{"compound": "hexagonal Br3 Eu2 I1", "space_group": "#186", "method": "r²SCAN+rVV10", "sizes of spin moments (with spin-orbit coupling, Eu) [μB]": 6.87, "net spin moment (with spin-orbit coupling) [μB per formula unit]": 13.96}
{"compound": "CrSn2Se4", "space_group": "Pbam", "method": "r2SCAN", "sizes of spin moments (with spin-orbit coupling, Cr) [μB]": 2.89, "net spin moment (with spin-orbit coupling) [μB per formula unit]": 2.53}
{"compound": "trigonal Hg1 I6 Np1 Sr1", "space_group": "#149", "method": "r²SCAN+rVV10", "sizes of spin moments (with spin-orbit coupling, Np) [μB]": 3.11}
{"compound": "monoclinic O12 P4 W1", "space_group": "#15", "method": "r²SCAN+U", "sizes of spin moments (with spin-orbit coupling, W) [μB]": 0.90}
{"compound": "rhombohedral Ce3 Rb3 Te8 Ti1", "space_group": "#166", "method": "r²SCAN+rVV10", "sizes of spin moments (with spin-orbit coupling, Ce) [μB]": 1.03}
{"compound": "Rb2NbI5Br", "space_group": "I4mm", "method": "r²SCAN+rVV10", "sizes of spin moments (with spin-orbit coupling, Nb) [μB]": 0.67}
{"compound": "CsPuHBr6", "space_group": "P1", "method": "r²SCAN+U", "sizes of spin moments (with spin-orbit coupling, Pu) [μB]": 3.80}
{"compound": "orthorhombic Cr1 N2 W1", "space_group": "#38", "method": "r2SCAN", "sizes of spin moments (with spin-orbit coupling, Cr) [μB]": 2.84}
{"compound": "RbPuOsO6", "space_group": "Imma", "method": "r2SCAN", "sizes of spin moments (with spin-orbit coupling, Pu) [μB]": 2.59, "net spin moment (with spin-orbit coupling) [μB per formula unit]": 2.97}
{"compound": "monoclinic Ac2 Mg1 O6 Rh1", "space_group": "#14", "method": "r2SCAN", "sizes of spin moments (with spin-orbit coupling, Rh) [μB]": 0.51, "net spin moment (with spin-orbit coupling) [μB per formula unit]": 0.98}
{"compound": "monoclinic Bi1 Ir1 O6 Sr2", "space_group": "#14", "method": "r2SCAN", "sizes of spin moments (with spin-orbit coupling, Ir) [μB]": 0.67}
{"compound": "leningradite PbCu3V2O8Cl2", "method": "r2SCAN", "sizes of spin moments (with spin-orbit coupling, Cu) [μB]": 0.66}